DFT results

lanthanum yttriate [P3m1] | PBE (remark: doubtful) | hole eff. mass (directional harmonic avg.): 1.191 mₑ
ScSbSeTe2 [P2_1/m], -1.5% isotropic strain within the (001) plane | PBEsol | hole eff. mass (directional harmonic avg.): 0.542 mₑ
InGa5N6 (indium gallium nitride) [Cm], uniaxial [001] strain of +3% | GLLB-SC | hole eff. mass (directional harmonic avg.): 0.443 mₑ
ordered Zr0.75Ti0.25O2 [Amm2] | SCAN (remark: doubtful) | hole eff. mass (directional harmonic avg.): 1.700 mₑ
NbVO5 (niobium vanadium oxide) [Cm], +3% isotropic strain within the (001) plane | PBE | hole eff. mass (directional harmonic avg.): 2.210 mₑ | E_strain: 21.30 meV/atom | average in-plane normal stress (+ tensile, − compressive): 7.778 GPa
Ca2BiNbO6 (calcium bismuth niobium oxide) [Amm2] | PBEsol (remark: doubtful) | hole eff. mass (directional harmonic avg.): 1.668 mₑ
calcite-type gallium orthoborate [R-3c], -1.5% axial strain along [1-100] at fixed cross-section | LDA | hole eff. mass (directional harmonic avg.): 1.361 mₑ
CdZn2S3 (cadmium zinc sulfide) [P3m1], -1.6% isotropic strain within the (0001) plane | PBEsol | hole eff. mass (directional harmonic avg.): 0.478 mₑ | E_strain: 4.604 meV/atom | average in-plane normal stress (+ tensile, − compressive): -2.063 GPa
SnGeSiO6 [P2] | PBEsol (remark: doubtful) | hole eff. mass (directional harmonic avg.): 2.391 mₑ
ordered In0.5Ga0.5P0.5As0.5 [I2_12_12_1], -1.5% axial strain along [010] at fixed cross-section | PBE (remark: doubtful: the gap is so narrow that the bands may be inverted) | hole eff. mass (directional harmonic avg.): 0.060 mₑ
ZrSSe, atomically thin sheet, +0.5% in-plane biaxial strain | r2SCAN | hole eff. mass (directional harmonic avg.): 0.226 mₑ
ordered Mg0.5Zn0.5SnO2 [P4/nmm] | LDA | hole eff. mass (directional harmonic avg.): 0.686 mₑ
BaAl2HfO6 [I-42m] | revTPSS | hole eff. mass (directional harmonic avg.): 0.943 mₑ
Mg4TeSe3 [R3m], -3% biaxial strain in the (0001) plane, other dimensions held | LDA | hole eff. mass (directional harmonic avg.): 0.424 mₑ | E_strain: 17.34 meV/atom | average in-plane normal stress (+ tensile, − compressive): -3.580 GPa
La4LuSc3O12 [P-1], -1% uniaxial strain along [001] | PBEsol | hole eff. mass (directional harmonic avg.): 1.082 mₑ | E_strain: 0.914 meV/atom | uniaxial normal stress (compression negative): -2.089 GPa
MgCdZnO3 (magnesium cadmium zinc oxide) [P3m1], uniaxial [1-100] strain of -0.75% | PBE+D3(BJ) | hole eff. mass (directional harmonic avg.): 1.162 mₑ | E_strain: 0.350 meV/atom | uniaxial normal stress (compression negative): -1.386 GPa
LuScTa2O8 [P2], +1.5% uniaxial strain along [001] | PBE | hole eff. mass (directional harmonic avg.): 2.362 mₑ | E_strain: 1.630 meV/atom | uniaxial normal stress (compression negative): 3.010 GPa
BiI3 [P-31m] | PBE+D3(BJ) | hole eff. mass (directional harmonic avg.): 1.285 mₑ
ordered YSc2.5In0.5N4 [C222] | optB86b-vdW | hole eff. mass (directional harmonic avg.): 0.380 mₑ
intermetallic RuIn3 [P4_2/mnm], ε_biax = +3.6% in the (001) plane, all other strains zero | PBEsol (remark: doubtful: the gap is so narrow that the bands may be inverted) | hole eff. mass (directional harmonic avg.): 0.273 mₑ
ordered Hf0.5Zr0.5O2 [P-4m2], at the lattice parameters of HfTiO4 | r2SCAN | hole eff. mass (directional harmonic avg.): 0.973 mₑ
LiGaO2 [Pna21], -1.5% uniaxial strain along [010], other dimensions held | PBEsol | hole eff. mass (directional harmonic avg.): 1.062 mₑ | E_strain: 1.355 meV/atom | uniaxial normal stress (compression negative): -2.192 GPa
InBPSb [R3m], at a pressure of 3 GPa | PBE | hole eff. mass (directional harmonic avg.): 0.176 mₑ
InGa3Al2N6 (indium gallium aluminum nitride) [P3m1], ε_biax = +2.4% in the (0001) plane, all other strains zero | PBE | hole eff. mass (directional harmonic avg.): 0.580 mₑ | E_strain: 16.37 meV/atom | average in-plane normal stress (+ tensile, − compressive): 8.725 GPa